Relaxed structures from a DFT study of Si on C's site next to interstitial C in C (Fd-3m)

They can include metastable forms and reference structures, such as a clean host or a free molecule. Learned potentials proposed many of the starting structures, and made any amorphous part.

A periodic cell (C256Si, charge +1, net moment 1 μB), relaxed in DD-r2SCAN (17.3% exact exchange):
257
Lattice="-7.0916 7.0916 7.0916 7.0916 -7.0916 7.0916 7.0916 7.0916 -7.0916" pbc="T T T"
C 7.093 7.073 -7.058
C 6.202 6.193 -6.186
C 7.088 5.314 -5.311
C 5.314 7.084 -5.306
C 6.203 4.428 -4.429
C 4.426 6.198 -4.426
C 7.973 6.206 -4.427
C 6.202 7.974 -4.424
C 4.428 9.748 -4.424
C 3.542 3.546 -3.543
C 7.09 3.546 -3.546
C 5.316 5.314 -3.545
C 8.855 5.327 -3.548
C 3.542 7.089 -3.542
C 7.089 7.089 -3.546
C 5.315 8.861 -3.544
C 2.657 2.672 -2.651
C 6.204 2.662 -2.661
C 9.746 2.662 -2.657
C 4.431 4.431 -2.656
C 7.976 4.429 -2.663
C 2.662 6.209 -2.652
C 6.203 6.198 -2.664
C 4.428 7.974 -2.663
C 3.544 1.775 -1.769
C 7.09 1.78 -1.777
C 5.319 3.543 -1.774
C 8.863 3.546 -1.771
C 3.553 5.319 -1.762
C 7.092 5.308 -1.783
C 1.773 7.1 -1.762
C 5.318 7.085 -1.783
C 3.539 8.864 -1.783
C 10.61 1.768 -1.733
C 1.838 3.54 -1.667
C 2.663 0.89 -0.877
C 6.204 0.898 -0.898
C 9.731 0.888 -0.862
C 4.436 2.662 -0.881
C 7.976 2.659 -0.884
C 6.206 4.424 -0.893
C 9.751 4.428 -0.881
C 4.437 6.204 -0.887
C 7.982 6.187 -0.909
C 2.658 7.983 -0.887
C 6.206 7.966 -0.913
C 4.42 9.752 -0.913
C 2.641 11.528 -0.909
C 0.882 13.297 -0.881
C 13.296 0.857 -0.824
C 0.933 2.646 -0.79
C 11.494 2.659 -0.824
C 2.698 4.44 -0.832
C 0.894 6.245 -0.832
C 3.547 0.005 -0.003
C 10.633 -0.004 0.013
C 5.321 1.775 -0.001
C 8.853 1.771 0.015
C 12.403 1.766 0.04
C 3.57 3.546 0.031
C 7.092 3.543 -0.001
C 10.619 3.547 0.034
C 1.785 5.331 0.035
C 5.325 5.306 -0.009
C 8.866 5.313 -0.004
C 0 7.116 0.031
C 3.548 7.094 -0.001
C 7.099 7.063 -0.043
C 1.76 8.871 -0.009
C 5.31 8.857 -0.041
C 3.517 10.646 -0.043
C 1.767 12.412 -0.004
C 1.801 1.766 0.053
C 0.009 3.555 0.057
C 2.653 -0.878 0.882
C 0.891 0.879 0.914
C 4.434 0.89 0.887
C 7.969 0.886 0.89
C 11.516 0.879 0.908
C -0.888 2.659 0.918
C 2.68 2.658 0.918
C 6.207 2.659 0.888
C 9.738 2.657 0.905
C 0.896 4.442 0.921
C 4.448 4.432 0.9
C 7.98 4.426 0.885
C -0.888 6.226 0.918
C 2.669 6.215 0.903
C 6.211 6.181 0.858
C 0.885 7.994 0.9
C 4.435 7.982 0.87
C -0.888 9.753 0.888
C 2.635 9.757 0.858
C 0.88 11.526 0.885
C 5.336 7.066 1.737
C 3.52 8.882 1.737
C 1.773 -0.002 1.783
C 5.321 0.004 1.764
C 8.858 -0.007 1.776
C 0.001 1.769 1.792
C 3.558 1.772 1.787
C 7.089 1.771 1.776
C 10.629 1.768 1.785
C -1.777 3.548 1.792
C 1.783 3.548 1.794
C 5.328 3.545 1.78
C 8.859 3.543 1.781
C 0.002 5.329 1.794
C 3.555 5.322 1.783
C 7.097 5.31 1.767
C -1.774 7.105 1.787
C 1.776 7.102 1.783
C -0.001 8.874 1.78
C -1.776 10.635 1.776
C 1.764 10.644 1.767
C 4.434 -0.887 2.65
C 2.637 -2.634 2.656
C 7.962 -0.896 2.659
C 2.666 0.883 2.664
C 6.205 0.885 2.66
C 9.744 0.881 2.665
C 0.89 2.658 2.67
C 4.442 2.658 2.666
C 7.974 2.657 2.663
C -0.888 4.437 2.67
C 2.667 4.435 2.67
C 6.211 4.43 2.66
C 9.751 4.427 2.664
C -2.663 6.212 2.664
C 0.889 6.213 2.67
C 4.442 6.206 2.663
C -0.888 7.988 2.666
C 2.66 7.988 2.663
C 0.884 9.757 2.66
C 3.517 -3.511 3.532
C 5.33 -1.788 3.533
C 3.552 -0.004 3.544
C 7.091 -0.003 3.549
C 1.779 1.77 3.547
C 5.325 1.771 3.547
C 8.859 1.77 3.547
C -0.001 3.545 3.548
C 3.554 3.546 3.548
C 7.091 3.545 3.546
C 10.634 3.543 3.546
C -1.776 5.325 3.547
C 5.324 5.318 3.547
C 8.872 5.309 3.544
C 0 7.1 3.548
C -1.776 8.871 3.547
C 1.772 8.871 3.547
C 8.86 -1.777 3.563
C 1.77 5.317 3.551
C 3.531 7.078 3.56
C 7.162 -3.475 4.197
C 4.437 -2.661 4.443
C 2.663 -0.889 4.428
C 6.218 -0.889 4.441
C 0.89 0.882 4.425
C 4.441 0.883 4.428
C 7.977 0.886 4.436
C -0.889 2.657 4.425
C 2.667 2.657 4.427
C 6.208 2.658 4.431
C 9.744 2.658 4.428
C -2.665 4.436 4.425
C 0.885 4.432 4.427
C 4.438 4.432 4.432
C 7.975 4.431 4.429
C -0.889 6.213 4.427
C 2.649 6.195 4.432
C 6.207 6.201 4.434
C -2.663 7.987 4.428
C 0.886 7.984 4.432
C 4.361 7.907 4.528
C 8.071 -2.566 4.628
C 6.271 -4.366 4.789
C 3.549 -1.77 5.324
C 1.78 -0.007 5.307
C 5.321 -0.001 5.323
C 0.002 1.768 5.303
C 3.558 1.769 5.307
C 7.089 1.774 5.318
C -1.778 3.548 5.303
C 1.778 3.545 5.306
C 5.325 3.545 5.315
C 8.853 3.547 5.308
C -3.553 5.326 5.307
C -0.002 5.324 5.306
C 3.549 5.315 5.318
C 7.091 5.318 5.32
C -5.317 7.096 5.324
C -1.777 7.104 5.307
C 1.769 7.095 5.318
C 7.085 -1.707 5.425
C 5.313 7.065 5.358
C 7.139 -5.356 5.466
C 5.281 -3.498 5.466
C 4.436 -0.883 6.215
C 2.675 0.882 6.183
C 6.208 0.89 6.211
C 0.893 2.655 6.178
C 4.443 2.659 6.194
C 7.97 2.661 6.199
C -0.891 4.44 6.178
C 2.666 4.43 6.192
C 6.204 4.43 6.208
C -2.665 6.221 6.183
C 0.884 6.212 6.192
C 4.433 6.185 6.229
C 6.191 -2.613 6.302
C 1.796 1.761 7.047
C -1.785 5.342 7.047
C 5.311 -1.744 7.145
C 3.55 0.001 7.089
C 5.321 1.776 7.091
C 0 3.546 7.05
C 3.562 3.543 7.071
C 7.088 3.547 7.091
C 1.777 5.323 7.069
C 5.317 5.307 7.106
C -0.003 7.108 7.071
C 0.92 0.843 7.891
C -0.9 2.646 7.901
C 2.688 2.655 7.933
C 0.894 4.44 7.929
C -2.703 4.466 7.891
C -0.892 6.235 7.933
C 4.425 -2.654 8.005
C 2.667 -0.893 7.973
C 4.435 0.889 7.978
C 4.431 4.424 7.982
C 2.654 6.2 7.98
C 0.048 1.691 8.721
C -1.855 3.595 8.721
C 1.783 -0.012 8.846
C 1.811 3.541 8.788
C -3.558 5.329 8.846
C -0.005 5.357 8.788
C 3.543 -1.772 8.875
C 3.549 1.776 8.856
C 3.538 5.313 8.868
C 0.935 2.585 9.55
C -0.961 4.481 9.55
C -0.761 0.793 9.628
C -2.754 2.785 9.628
C 0.911 -0.909 9.747
C 2.658 0.889 9.741
C 4.43 2.66 9.751
C 2.65 4.417 9.751
C -0.11 3.436 10.02
C 0.034 -0.029 10.624
C 3.541 0.007 10.636
Si -1.708 1.838 10.63
C 1.758 1.785 10.625
C 2.657 -0.882 11.52
C 0.884 0.892 11.534

A periodic cell (C256Si), relaxed in DD-r2SCAN (17.3% exact exchange):
257
Lattice="-7.0916 7.0916 7.0916 7.0916 -7.0916 7.0916 7.0916 7.0916 -7.0916" pbc="T T T"
C 7.09 7.071 -7.054
C 6.203 6.19 -6.183
C 7.088 5.312 -5.309
C 5.312 7.082 -5.304
C 6.202 4.428 -4.428
C 4.424 6.197 -4.425
C 7.974 6.205 -4.427
C 6.201 7.973 -4.423
C 4.427 9.748 -4.423
C 7.09 3.546 -3.545
C 5.314 5.313 -3.544
C 3.541 7.087 -3.54
C 7.089 7.088 -3.546
C 5.314 8.861 -3.544
C 6.203 2.663 -2.661
C 9.749 2.662 -2.657
C 4.429 4.432 -2.655
C 7.977 4.429 -2.663
C 6.203 6.197 -2.665
C 4.428 7.974 -2.663
C 2.66 6.206 -2.648
C 3.538 1.781 -1.771
C 7.09 1.781 -1.777
C 5.318 3.544 -1.773
C 8.865 3.545 -1.771
C 3.554 5.319 -1.757
C 7.093 5.307 -1.784
C 1.773 7.101 -1.757
C 5.318 7.085 -1.784
C 3.538 8.864 -1.784
C 10.612 1.769 -1.732
C 1.842 3.566 -1.663
C 2.66 0.894 -0.877
C 6.204 0.899 -0.899
C 9.731 0.888 -0.863
C 4.434 2.664 -0.88
C 7.976 2.659 -0.884
C 6.206 4.424 -0.893
C 9.753 4.427 -0.881
C 4.438 6.205 -0.886
C 7.983 6.186 -0.911
C 2.659 7.985 -0.886
C 6.206 7.965 -0.915
C 4.419 9.752 -0.915
C 2.639 11.529 -0.911
C 0.881 13.299 -0.881
C 13.298 0.853 -0.816
C 0.932 2.651 -0.791
C 11.49 2.661 -0.816
C 2.707 4.44 -0.821
C 0.893 6.253 -0.821
C 3.545 0.007 -0.005
C 10.632 -0.005 0.014
C 5.32 1.776 -0.001
C 8.852 1.771 0.016
C 12.401 1.764 0.044
C 3.574 3.549 0.037
C 7.092 3.543 -0.001
C 10.616 3.545 0.038
C 1.788 5.334 0.041
C 5.326 5.307 -0.008
C 8.867 5.313 -0.006
C 0.003 7.121 0.037
C 3.549 7.095 0
C 7.101 7.061 -0.047
C 1.76 8.873 -0.008
C 5.31 8.856 -0.045
C 3.515 10.647 -0.047
C 1.767 12.414 -0.006
C 1.799 1.77 0.051
C 0.009 3.555 0.057
C 2.653 -0.878 0.881
C 0.892 0.88 0.914
C 4.434 0.889 0.886
C 7.969 0.885 0.89
C 11.515 0.878 0.91
C -0.887 2.659 0.919
C 2.681 2.659 0.919
C 6.207 2.658 0.888
C 9.736 2.657 0.908
C 0.897 4.443 0.922
C 4.451 4.431 0.904
C 7.98 4.427 0.885
C -0.887 6.228 0.919
C 2.67 6.217 0.907
C 6.211 6.182 0.857
C 0.885 7.998 0.904
C 4.436 7.982 0.87
C -0.888 9.754 0.888
C 2.635 9.758 0.857
C 0.88 11.527 0.885
C 5.337 7.069 1.737
C 3.522 8.884 1.737
C 1.774 -0.002 1.783
C 5.322 0.002 1.763
C 8.856 -0.011 1.778
C 0.001 1.769 1.792
C 3.559 1.772 1.787
C 7.089 1.769 1.776
C 10.628 1.767 1.787
C -1.777 3.547 1.792
C 1.784 3.549 1.794
C 5.33 3.546 1.782
C 8.858 3.542 1.782
C 0.002 5.33 1.794
C 3.558 5.324 1.786
C 7.098 5.311 1.767
C -1.775 7.105 1.787
C 1.778 7.104 1.786
C -0.001 8.877 1.782
C -1.777 10.635 1.776
C 1.765 10.644 1.767
C 2.639 -2.635 2.655
C 4.44 -0.893 2.65
C 7.961 -0.903 2.661
C 2.668 0.881 2.664
C 6.206 0.882 2.66
C 9.742 0.879 2.667
C 0.891 2.658 2.67
C 4.444 2.657 2.667
C 7.973 2.657 2.663
C -0.888 4.438 2.67
C 2.668 4.435 2.67
C 6.212 4.431 2.662
C 9.75 4.428 2.664
C -2.665 6.215 2.664
C 0.889 6.214 2.67
C 4.444 6.208 2.664
C -0.889 7.99 2.667
C 2.662 7.99 2.664
C 0.884 9.759 2.662
C 3.521 -3.512 3.531
C 10.63 -3.545 3.548
C 1.765 -1.766 3.543
C 5.344 -1.803 3.526
C 3.556 -0.008 3.543
C 7.092 -0.007 3.548
C 1.78 1.769 3.547
C 5.326 1.769 3.547
C 8.858 1.769 3.548
C -0.001 3.546 3.548
C 3.555 3.546 3.549
C 7.091 3.545 3.547
C 10.633 3.544 3.546
C -1.778 5.326 3.547
C 5.326 5.32 3.548
C -0.001 7.102 3.549
C -1.778 8.873 3.547
C 1.774 8.872 3.548
C 8.853 -1.784 3.576
C 1.771 5.317 3.551
C 3.534 7.08 3.561
C 7.154 -3.483 4.212
C 9.739 -4.409 4.441
C 4.446 -2.669 4.442
C 2.667 -0.892 4.428
C 6.228 -0.898 4.441
C 0.891 0.88 4.424
C 4.444 0.879 4.428
C 7.977 0.884 4.436
C -0.889 2.657 4.424
C 2.669 2.656 4.426
C 6.208 2.658 4.431
C 9.743 2.658 4.427
C -2.666 4.437 4.424
C 0.886 4.432 4.426
C 4.439 4.433 4.432
C 7.974 4.432 4.428
C -0.89 6.215 4.426
C 2.65 6.196 4.432
C 6.207 6.204 4.434
C -2.667 7.99 4.428
C 0.886 7.986 4.432
C 4.365 7.911 4.525
C 8.072 -2.565 4.658
C 6.265 -4.372 4.806
C 3.555 -1.774 5.322
C 1.782 -0.009 5.305
C 5.326 -0.007 5.32
C 0.002 1.767 5.301
C 3.56 1.767 5.306
C 7.089 1.773 5.318
C -1.779 3.549 5.301
C 1.779 3.544 5.305
C 5.326 3.545 5.314
C 8.852 3.548 5.307
C -3.555 5.328 5.305
C -0.002 5.325 5.305
C 3.55 5.315 5.318
C 7.091 5.32 5.32
C -5.321 7.102 5.322
C -1.779 7.106 5.306
C 1.769 7.096 5.318
C 7.111 -1.704 5.428
C 5.314 7.067 5.36
C 7.123 -5.356 5.471
C 5.281 -3.514 5.471
C 4.439 -0.885 6.214
C 2.676 0.88 6.181
C 6.209 0.889 6.212
C 0.894 2.654 6.176
C 4.445 2.658 6.193
C 7.969 2.661 6.199
C -0.892 4.44 6.176
C 2.667 4.431 6.19
C 6.204 4.431 6.208
C -2.666 6.223 6.181
C 0.884 6.213 6.19
C 4.433 6.186 6.229
C 6.196 -2.614 6.301
C 1.796 1.76 7.044
C -0.001 3.546 7.046
C -1.787 5.343 7.044
C 5.316 -1.746 7.143
C 3.552 0 7.087
C 5.321 1.775 7.09
C 3.563 3.542 7.068
C 7.088 3.547 7.091
C 1.777 5.323 7.066
C 5.316 5.307 7.107
C -0.004 7.109 7.068
C 0.917 0.841 7.885
C -0.902 2.645 7.893
C 2.689 2.656 7.93
C 0.895 4.441 7.923
C -2.705 4.463 7.885
C -0.89 6.235 7.93
C 4.425 -2.653 8.006
C 2.667 -0.892 7.973
C 4.435 0.889 7.978
C 4.43 4.423 7.982
C 2.652 6.199 7.98
C 0.049 1.692 8.711
C -1.855 3.595 8.711
C 1.781 -0.01 8.844
C 1.808 3.537 8.78
C -3.556 5.328 8.844
C -0.009 5.354 8.78
C 3.543 -1.771 8.875
C 3.547 1.777 8.855
C 3.534 5.311 8.87
C 0.92 2.59 9.53
C -0.956 4.467 9.53
C -0.763 0.797 9.625
C -2.75 2.784 9.625
C 0.91 -0.906 9.747
C 2.652 0.894 9.742
C 4.427 2.661 9.751
C 2.643 4.415 9.753
C -0.098 3.449 10.021
C 1.779 -1.78 10.635
C 0.033 -0.024 10.622
C 3.537 0.011 10.635
C 1.743 1.799 10.618
Si -1.691 1.855 10.639
C 2.654 -0.879 11.519
C 0.877 0.901 11.534

A periodic cell (C256Si, charge -2), relaxed in DD-r2SCAN (17.3% exact exchange):
257
Lattice="-7.0916 7.0916 7.0916 7.0916 -7.0916 7.0916 7.0916 7.0916 -7.0916" pbc="T T T"
C 7.088 5.321 -5.317
C 5.321 7.092 -5.321
C 6.206 4.431 -4.428
C 4.442 6.213 -4.431
C 6.201 7.979 -4.435
C 3.555 10.625 -3.551
C 3.552 3.553 -3.538
C 5.323 5.321 -3.543
C 3.561 7.106 -3.543
C 7.083 7.097 -3.545
C 4.438 4.434 -2.657
C 7.981 4.431 -2.666
C 2.683 6.235 -2.653
C 6.205 6.204 -2.658
C 4.438 7.983 -2.658
C 2.676 2.665 -2.635
C 3.55 1.777 -1.767
C 5.323 3.533 -1.782
C 8.88 3.54 -1.783
C 1.782 3.572 -1.763
C 3.554 5.326 -1.768
C 7.094 5.305 -1.781
C 1.785 7.108 -1.76
C 5.32 7.092 -1.767
C 3.54 8.869 -1.777
C 1.775 10.626 -1.771
C 4.435 2.653 -0.888
C 7.989 2.651 -0.898
C 2.665 4.439 -0.878
C 6.207 4.405 -0.905
C 0.893 6.233 -0.866
C 4.439 6.199 -0.881
C 7.971 6.189 -0.894
C 2.668 7.983 -0.874
C 6.2 7.978 -0.879
C 0.893 9.744 -0.873
C 4.408 9.756 -0.903
C 2.65 11.53 -0.893
C 3.533 0.017 -0.012
C 7.092 0.012 -0.009
C 1.757 1.778 -0.013
C 5.32 1.772 -0.005
C 8.874 1.764 -0.01
C 12.408 1.771 -0.015
C 3.543 3.534 -0.002
C 7.099 3.527 -0.012
C 1.774 5.325 0.009
C 5.322 5.271 -0.026
C 8.867 5.307 -0.003
C 0.007 7.107 0.019
C 3.553 7.091 0.017
C 7.089 7.063 -0.003
C 1.786 8.87 0.016
C 5.289 8.885 -0.019
C 0.001 10.62 0.018
C 1.764 12.417 -0.001
C 6.2 6.117 0.847
C 2.638 -0.859 0.88
C 6.204 -0.854 0.871
C 9.752 -0.886 0.892
C 0.869 0.892 0.875
C 4.425 0.895 0.879
C 7.985 0.89 0.879
C 11.526 0.882 0.879
C 6.208 2.648 0.88
C 2.646 2.653 0.879
C 9.762 2.651 0.875
C 0.881 4.432 0.888
C 4.424 4.4 0.879
C 7.987 4.403 0.878
C -0.886 6.219 0.901
C 2.66 6.196 0.898
C 0.897 7.983 0.903
C 4.452 7.965 0.914
C -0.884 9.742 0.902
C 2.673 9.762 0.899
C 0.884 11.524 0.891
C 5.291 6.901 1.738
C 10.651 -1.764 1.783
C 3.519 -1.719 1.757
C 7.1 -1.724 1.764
C 1.754 0.015 1.765
C 5.314 0.019 1.766
C 8.873 0.012 1.772
C -0.011 1.772 1.766
C 3.535 1.772 1.768
C 7.096 1.77 1.768
C 10.646 1.77 1.766
C 1.755 3.529 1.772
C 5.316 3.523 1.769
C 8.876 3.527 1.765
C -0.002 5.321 1.777
C 3.514 5.259 1.775
C 7.102 5.265 1.762
C -1.774 7.097 1.782
C 1.787 7.093 1.786
C 0.006 8.864 1.784
C 3.598 8.889 1.817
C -1.774 10.627 1.788
C 1.775 10.649 1.779
C 6.222 -2.567 2.642
C 2.633 -2.61 2.659
C 9.775 -2.626 2.666
C 0.872 -0.872 2.659
C 4.423 -0.854 2.655
C 7.993 -0.854 2.66
C 2.646 0.893 2.657
C 6.206 0.895 2.658
C 9.761 0.892 2.657
C 4.424 2.647 2.659
C 7.984 2.648 2.656
C -2.653 2.654 2.656
C 0.87 2.65 2.657
C -0.891 4.431 2.658
C 2.632 4.393 2.659
C 6.204 4.394 2.66
C 9.77 4.405 2.658
C 4.379 6.095 2.652
C 8.017 6.117 2.664
C 0.886 6.199 2.665
C 6.133 7.502 2.731
C -0.885 7.979 2.664
C 2.685 7.972 2.689
C -2.66 9.748 2.668
C 0.895 9.752 2.663
C 3.523 -3.463 3.532
C 1.756 -1.748 3.542
C 5.32 -1.726 3.544
C 3.536 0.015 3.546
C 7.098 0.019 3.55
C -1.773 1.772 3.546
C 1.759 1.769 3.548
C 5.316 1.77 3.548
C 8.87 1.773 3.544
C -0.015 3.535 3.547
C 7.095 3.523 3.548
C -1.776 5.321 3.542
C 8.89 5.271 3.542
C 0.002 7.092 3.543
C -1.773 8.864 3.545
C 1.788 8.863 3.547
C 0.005 10.635 3.544
C 7.185 -3.374 3.606
C 8.901 -1.718 3.558
C 3.53 3.52 3.551
C 1.742 5.277 3.552
C 5.305 5.25 3.559
C 7.126 6.901 3.574
C 3.484 6.989 3.576
C 5.284 8.189 3.58
C 6.267 -4.194 4.447
C 4.426 -2.605 4.438
C 2.649 -0.869 4.434
C 6.21 -0.854 4.441
C 0.876 0.887 4.437
C 4.428 0.893 4.436
C 7.985 0.895 4.439
C 2.645 2.646 4.439
C 6.205 2.647 4.44
C -0.896 2.657 4.433
C 9.752 2.653 4.429
C -2.662 4.434 4.426
C 0.864 4.413 4.432
C 4.419 4.39 4.445
C 7.985 4.4 4.44
C 2.611 6.134 4.438
C -0.888 6.213 4.422
C -2.662 7.983 4.427
C 0.893 7.974 4.43
C -0.883 9.745 4.425
C 2.685 9.75 4.412
C 8.031 -2.552 4.466
C 6.212 6.095 4.485
C 4.361 7.766 4.503
C 5.332 -3.463 5.341
C 3.542 -1.747 5.322
C 7.107 -1.719 5.345
C 1.764 0.002 5.322
C 5.319 0.015 5.328
C -0.01 1.771 5.326
C 3.539 1.766 5.325
C 7.096 1.772 5.329
C 1.756 3.53 5.328
C 5.313 3.52 5.334
C -1.781 3.553 5.312
C -3.551 5.326 5.311
C -0.01 5.328 5.305
C 3.529 5.275 5.336
C -1.777 7.106 5.303
C 1.767 7.072 5.317
C 3.569 8.828 5.295
C 0.006 8.862 5.31
C 7.089 5.259 5.35
C 5.289 6.989 5.38
C 4.452 -4.434 6.179
C 7.965 -4.421 6.191
C 2.666 -2.659 6.199
C 6.205 -2.61 6.231
C 4.43 -0.869 6.215
C 2.654 0.89 6.21
C 6.207 0.893 6.218
C 4.425 2.646 6.219
C 0.869 2.656 6.216
C 2.646 4.41 6.218
C 6.205 4.393 6.233
C -0.893 4.466 6.18
C -2.666 6.235 6.181
C 0.881 6.205 6.204
C 7.966 6.196 6.204
C -4.445 7.983 6.196
C -0.885 7.984 6.195
C 2.666 7.965 6.198
C 6.176 7.972 6.179
C 4.426 6.134 6.253
C 3.556 -3.551 7.076
C 7.086 -3.534 7.089
C 5.323 -1.748 7.108
C 3.542 0.002 7.1
C 1.76 1.758 7.105
C 5.316 1.769 7.105
C 3.536 3.53 7.109
C -3.556 3.572 7.082
C -0.024 3.582 7.071
C 1.768 5.318 7.096
C 5.312 5.277 7.123
C -1.785 5.374 7.055
C 3.547 7.072 7.098
C 7.078 7.093 7.077
C -1.01 2.797 7.877
C -2.693 4.54 7.925
C 6.201 -4.431 7.969
C 4.439 -2.661 7.975
C 2.667 -0.902 7.984
C 0.904 0.833 7.96
C 4.428 0.887 7.989
C 2.648 2.656 7.995
C 0.881 4.45 7.983
C 4.432 4.413 8.001
C 6.199 6.199 7.978
C -1.833 3.717 8.771
C 5.32 -3.548 8.859
C 3.553 -1.786 8.862
C 1.776 -0.029 8.866
C 3.538 1.771 8.874
C 1.794 3.582 8.888
Si -0.237 1.814 9.102
C -2.674 2.898 9.689
C 4.43 -0.888 9.751
C 2.652 0.887 9.756
C 0.987 2.797 9.875
C -1.55 2.37 10.414
C 3.54 0 10.636
C 1.791 1.793 10.667
C 2.654 -0.893 11.517
C 0.858 0.874 11.504
C 1.755 -0.001 12.402
C -0.044 1.798 12.358
